Calculated properties

Task: estimate the HSE result for CuFeF6 (space group Fm-3m).
Answer: electronic permittivity 3.52, refractive index 1.87, birefringence 0.000, reflectance below the gap 0.093 and electronic polarisability 11.8 Å³ per formula unit

Q: What does HSE give for VTl3F6 (space group No. 166)?
A: The electronic permittivity is 2.91, the refractive index is 1.71, the birefringence is 0.045, the reflectance below the gap is 0.068 and the electronic polarisability is 18.0 Å³ per formula unit.